1. BuNH2 adsorbed on amorphous SiO2 with 2.1 OSiMe3 and 2.1 OH per nm², molecular adsorption, coverage 0.69 nm⁻²: ωB97M-V//r2SCAN+rVV10 (remark: not checked against measurements; distant slab atoms move, so it may depend on the cell's size; one small patch, and a learned potential made the glass; the surface is metastable, as it has a lower form) adsorption energy, negative when adsorption is favourable -1.01 eV